| Crystal | Symmetry | System | Method | Remark | Result |
|---|---|---|---|---|---|
| silanol-terminated SiO2 (α-cristobalite, (101) face) with 4.9 single ≡Si–OH sites per nm² | - | N atom (in a molecule with no bond to the surface; bonded to 2 H and C; accepting an H bond from O, donating an H bond to O) of intact adsorbed aniline, areal coverage of 0.61 per square nanometer | PBEsol ΔSCF on r2SCAN+rVV10 geometries | not checked against measurements | ΔBE(N 1s) vs. N bonded to 2 H and C in C6H5NH2(g) -0.01 eV |
| beta-Si3N4 | P63/m | Rh_i, charge -1, atom: N with 3 Si at 1.74 to 1.76 Å and 1 Rh at 2.35 Å, 2.4 Å from the defect | HSE06 ΔSCF on r2SCAN geometries | such values missed their lab check | N 1s binding energy shift with respect to the corresponding site in the pristine bulk -0.28 eV; N 1s core-level binding energy shift relative to the average over N sites in the perfect crystal -0.18 eV |